First-principles data

gaseous Sn(SiH3) (name: (silyl)tin) was studied in ωB97X-D3(BJ), where its Hirshfeld partial charge on tin equals 0.14 e, its Hirshfeld charge on SiH3 equals -0.14 e, its Hirshfeld spin population on the Sn atom equals 0.90 and its integrated Hirshfeld spin density on the silyl group equals 0.10.